Computed values

formula  system  functional  remark  Bader charge on the reacting Co atom in the transition state [e]  Bader charge on the reacting O atom in the transition state [e]  Bader charge on the reacting Hf atom in the transition state [e]  Bader charge on the reacting N atom in the transition state [e]
bare Co(0001)  reaction [C2H5O]* + Hf(NMe2)4 → NMe2* + [C2H5O]Hf(NMe2)3 (Hf(NMe2)4 = tetrakis(dimethylamido)hafnium) at a full inhibitor layer of ethanol (bound by EtOH → C2H5O* + ½ H2; 5.4 per nm²), 1.47 nm² cell  r2SCAN+rVV10  an unconfirmed saddle  0.13  -1.19  2.48  -1.17